Q: What does r2SCAN + spin-orbit coupling + Boltzmann transport with a constant mean free path give for YZnSn2 (P4/nmm) (at the r2SCAN equilibrium geometry) (remark: not checked against measurements)?
A: The transverse orbital magnetoresistance Δρ/ρ (averaged over three axes, with field times mean free path at 100 T nm) is 2.6 %, the transverse orbital magnetoresistance Δρ/ρ (averaged over three axes, with field times mean free path at 1000 T nm) is 66 %, the longitudinal orbital magnetoresistance Δρ/ρ (averaged over three axes, with field times mean free path at 100 T nm) is 1.6 % and the longitudinal orbital magnetoresistance Δρ/ρ (averaged over three axes, with field times mean free path at 1000 T nm) is 35 %.